Computed values

Cs2Rb2Au7Sn2 (R3m)
functional: PBE+D3(BJ)
remark: doubtful: it includes the strain energy of another functional's geometry
mixing energy relative to Cs4Au7Sn2 and Rb4Au7Sn2 in the R-3m structure: -8.785 meV atom⁻¹